Calculated properties

PBE0-D3(BJ)/SMD//B3LYP-D4 with 12 explicit outer waters gives the aqueous equilibrium [Ga(H2O)6]³⁺ + C3H6NO2⁻ ⇌ [Ga(C3H7NO2)(OH)(H2O)4]²⁺ + H2O (ligand, in any protonation state: β-alaninate) (remark: the same calculation in ωB97M-V/SMD missed its lab check; the method's mean absolute error on like measurements is 2.2 log units) a log₁₀ K_bind (25 °C) of 8.2.
ωB97M-V/SMD//B3LYP-D4 with 12 explicit outer waters gives [Fe(CH3N5)(OH)(H2O)4]²⁺ + CH2N5⁻ = [Fe(CH3N5)2(OH)2(H2O)2]⁺ + H2O (aqueous) (ligand, in any protonation state: 5-aminotetrazolate) (remark: this method missed its lab check; the method's mean absolute error on like measurements is 1.8 log units) a log₁₀ K_bind (25 °C) of 2.6 and a standard Gibbs energy of reaction (ΔrG°) at 25 °C of -14.6 kJ mol⁻¹.
ωB97M-V/C-PCM//B3LYP-D4 with no outer waters gives [Pt(H2O)4]²⁺(aq) + C6H5N3(aq) ⇌ [Pt(C6H5N3)(H2O)3]²⁺(aq) + H2O (ligand, in any protonation state: benzotriazole) (remark: the same calculation in ωB97M-V/SMD missed its lab check) a log₁₀ K_bind (25 °C) of 13.9.
ωB97M-V/C-PCM//B3LYP-D4 with no outer waters predicts that the aqueous equilibrium [Ce(H2O)9]⁴⁺ + C4H4O6²⁻ ⇌ [Ce(C4H4O6)(H2O)6]²⁺ + 3 H2O (ligand, in any protonation state: L-tartrate) (remark: the same calculation in ωB97M-V/SMD missed its lab check) has a log₁₀ K_bind (25 °C) of 41.3.
ωB97M-V/SMD//B3LYP-D4 with 12 explicit outer waters gives the formation of [In(C3H3NS)(H2O)5]³⁺ from [In(H2O)6]³⁺ and C3H3NS in water with loss of H2O (ligand, in any protonation state: thiazole) (remark: this method missed its lab check; the method's mean absolute error on like measurements is 1.8 log units) a log₁₀ K_bind (25 °C) of 1.6 and a standard Gibbs energy of reaction (ΔrG°) at 25 °C of -9.4 kJ mol⁻¹.
LC-ωPBE-D3(BJ)/SMD//B3LYP-D4 with no outer waters predicts that the aqueous equilibrium [LaF5]²⁻ + F⁻ ⇌ [LaF6]³⁻ (remark: the same calculation in ωB97M-V/SMD missed its lab check; the method's mean absolute error on like measurements is 8.8 log units) has a log₁₀ K_bind (25 °C) of 3.9.
LC-ωPBE-D3(BJ)/SMD//B3LYP-D4 with no outer waters gives the aqueous equilibrium [Ru(NH3)(H2O)5]³⁺ + NH3 ⇌ [Ru(NH3)2(H2O)4]³⁺ + H2O (remark: the same calculation in ωB97M-V/SMD missed its lab check; the method's mean absolute error on like measurements is 8.8 log units) a log₁₀ K_bind (25 °C) of 12.3.
ωB97M-V/SMD//B3LYP-D4 with no outer waters predicts that the aqueous complexation reaction Au(H2O)2⁺ + NO3⁻ = Au(NO3)(H2O)⁰ + H2O (ligand, in any protonation state: nitrate) (remark: this method missed its lab check; the method's mean absolute error on like measurements is 8.1 log units) has a log₁₀ K_bind (25 °C) of 3.0 and a standard Gibbs energy of reaction (ΔrG°) at 25 °C of -17.0 kJ mol⁻¹.
ωB97M-V/C-PCM//B3LYP-D4 with no outer waters predicts that the aqueous equilibrium [Ni(H2O)6]²⁺ + C4H4NO2⁻ ⇌ [Ni(C4H4NO2)(H2O)5]⁺ + H2O (ligand, in any protonation state: succinimidate) (remark: the same calculation in ωB97M-V/SMD missed its lab check) has a log₁₀ K_bind (25 °C) of 16.7.
PBE0-D3(BJ)/SMD//B3LYP-D4 with no outer waters predicts that the binding of F⁻ to [AlF3(H2O)3] in water to give [AlF4(H2O)2]⁻ and H2O (remark: the same calculation in ωB97M-V/SMD missed its lab check; the method's mean absolute error on like measurements is 8.8 log units) has a log₁₀ K_bind (25 °C) of 15.6.
LC-ωPBE-D3(BJ)/SMD//B3LYP-D4 with no outer waters predicts that the ligand substitution [Cd(H2O)7]²⁺ + C2H8N2 ⇄ [Cd(C2H8N2)(H2O)4]²⁺ + 3 H2O in aqueous medium (ligand, in any protonation state: ethylenediamine) (remark: the same calculation in ωB97M-V/SMD missed its lab check; the method's mean absolute error on like measurements is 8.8 log units) has a log₁₀ K_bind (25 °C) of 15.0.
ωB97M-V/SMD//B3LYP-D4 with 12 explicit outer waters predicts that the aqueous equilibrium [Ce(H2O)8]³⁺ + HO2⁻ ⇌ [Ce(HO2)(H2O)6]²⁺ + 2 H2O (ligand, in any protonation state: peroxide) (remark: this method missed its lab check; the method's mean absolute error on like measurements is 1.8 log units) has a log₁₀ K_bind (25 °C) of 5.6 and a standard Gibbs energy of reaction (ΔrG°) at 25 °C of -31.9 kJ mol⁻¹.